| Formula | Space group | System | Theory | Remark | Result |
|---|---|---|---|---|---|
| Cu$_2$HfTe$_3$ | #44 | - | DFT (PBEsol) | - | formation enthalpy -0.18 eV/atom |
| Mn2RuZnC | P4/mmm | - | PET-OMat-S (machine-learned potential) | not the ground state | elastic stiffness coefficient c$_{44}$ 65.93 GPa; polycrystalline Poisson's ratio ν (Hill average) 0.256; speed of sound (longitudinal, polycrystalline) 5.241 km/s; transverse acoustic velocity v$_T$ in polycrystalline form 3.003 km/s; Θ$_D$ (elastic) 432.6 K |
| zircon-type LuVO4 | I41/amd | -1% uniaxial strain along [110] | HLE16 | doubtful | directional harmonic mean hole mass ⟨1/m$_h$*⟩⁻¹ 5.292 m_e |
| FeSe$_5$TeV$_2$ | #8 | - | r2SCAN+rVV10 | doubtful | computed bandgap 0.00 eV |
| ordered FeAsTe$_{0.5}$Se$_{0.5}$ | #2 | - | r2SCAN+rVV10 | doubtful: it includes the strain energy of another functional's geometry | formation enthalpy -0.19 eV/atom |
| ordered ScSbSe$_{1.5}$Te$_{1.5}$ | #44 | - | OFR2 | doubtful: it includes the strain energy of another functional's geometry | formation enthalpy -0.63 eV/atom |
| Fe6Cu3PdRu2 | P4/mmm | - | PET-OMat-S (machine-learned potential) | - | cell volume per atom 12.5 Å^3/atom |
| TiCrN | P4/nmm | - | rVV10 | - | DOS near E$_F$ (about ±0.2 eV) 0.622 states/eV per atom |
| C$_9$H$_4$BrN$_3$S$_2$ | #14 | - | mTASK | - | directional harmonic mean hole mass ⟨1/m$_h$*⟩⁻¹ 4.844 m_e |
| Li$_2$O$_6$SeSi | #146 | - | DFT (LDA) | - | computed smallest valence-to-conduction band gap at the same k-point 3.517 eV |
| C12H4N4S3 | Pna21 | at 3 GPa | rVV10 | without LO-TO splitting | top zone-centre optical mode 3162 cm⁻¹ |
| FH$_5$K$_2$Sn | #107 | - | DFT (LDA) | - | directional harmonic mean hole mass ⟨1/m$_h$*⟩⁻¹ 0.630 m_e |
| yttrium iodide | - | 2D sheet | DFT (r2SCAN) | - | directional harmonic mean hole mass ⟨1/m$_h$*⟩⁻¹ 0.679 m_e |
| Al$_6$ScY | #123 | - | PET-MAD-S 1.6 (machine-learned potential) | - | cell volume per atom 18.2 Å^3/atom |
| ordered Cd$_{0.6}$Hg$_{0.4}$S$_{0.8}$Se$_{0.2}$ | #44 | - | PET-MAD-S 1.6 (machine-learned potential) | - | cell volume per atom 21.2 Å^3/atom |
| Ru9Ni | P-6m2 | -3.6% biaxial strain in the (0001) plane | DFT (PBEsol) | doubtful: the k-mesh, or the interpolation on it, may be too coarse | DOS near E$_F$ (about ±0.2 eV) 0.860 states/eV per atom |
| NiRuW$_2$ | #123 | - | hybrid DFT (HSE06) | - | cell volume per atom 13.7 Å^3/atom |
| ordered Si$_{1.5}$Sn$_{0.5}$C | #156 | (0001) biaxial strain, ε = +0.75% | DFT (r2SCAN) | - | cell volume per atom 15.5 Å^3/atom |
| K$_2$PdS$_2$ | #55 | - | DFT (r2SCAN) | - | electron effective mass 0.82 m_e |
| C$_6$H$_2$B$_2$Cl$_2$O$_4$ | #2 | at 2 GPa | rVV10 | doubtful | directional harmonic mean hole mass ⟨1/m$_h$*⟩⁻¹ 1.450 m_e |
| Ag$_3$Pt$_5$ | #38 | under biaxial strain of +1% in the (001) plane, other dimensions fixed | hybrid DFT (HSE06) | - | computed bandgap 0.00 eV |
| CuY$_2$Zn$_2$ | #12 | in the La$_2$Zn$_2$Cu lattice | PET-OMat-S (machine-learned potential) | - | B$_0$ 35 GPa |
| AlGeSc | #63 | - | DFT (PBEsol) | - | cell volume per atom 17.6 Å^3/atom |
| CoNi$_3$Se$_4$ | #215 | - | DFT (r2SCAN) | - | B$_0$ 52 GPa |
| ordered Hf$_{0.5}$Zr$_{0.5}$Ga | #5 | - | DFT (PBEsol) | - | cell volume per atom 18.4 Å^3/atom |
| In$_2$NiYb | #63 | -3% [010] uniaxial strain | HSE12s | - | computed bandgap 0.00 eV |
| MgS$_4$Te$_2$Zn$_5$ | #146 | - | PBEsol+D3(BJ) | - | computed bandgap 1.53 eV |
| In$_2$Ni$_9$Zn | #123 | - | DFT (r2SCAN) | - | DOS near E$_F$ (about ±0.4 eV) 0.786 states/eV per atom; spin polarization ratio near the Fermi energy -54.69 %; largest single-site spin moment (m$_{max}$) 0.536 μB |
| PbS2 | P63mc | - | SCAN | - | computed bandgap 0.23 eV |
| Al$_5$IrTi$_2$ | #12 | - | DFT (LDA) | - | formation enthalpy -0.43 eV/atom |
| AgTi$_2$ | #139 | -1.5% [001] uniaxial strain | EAM (force field) | - | cell volume per atom 17.9 Å^3/atom |
| Br$_4$Cl$_2$Cs$_2$Se | #139 | - | WC | doubtful | directional harmonic mean hole mass ⟨1/m$_h$*⟩⁻¹ 1.214 m_e |